{"formula": "Sn7GeAs8Se8", "sg": "P2", "xc": "r²SCAN+rVV10", "calculated band-gap energy [eV]": 1.53}
{"formula": "In4S3SeTe2", "sg": "R3m", "case": "at the lattice parameters of Sb4S3SeTe2", "xc": "rVV10", "remark": "without LO-TO splitting", "highest optical phonon frequency at Γ [cm^-1]": 229}